Crystal, System, Functional, Remark, Initial-state adsorption energy ΔE_ads (negative if energetically favourable) [eV], Product energy relative to the isolated reactants [eV]
otherwise Cl-covered Si(001)-2×1, "reaction AlCl3(g) → AlCl2* + Cl* (dissociative adsorption) at the two atoms of one dimer (bare Si and bare Si), 2.36 nm² cell", HSE06-D3(BJ)//r2SCAN+rVV10, not checked against measurements, -2.15, -2.15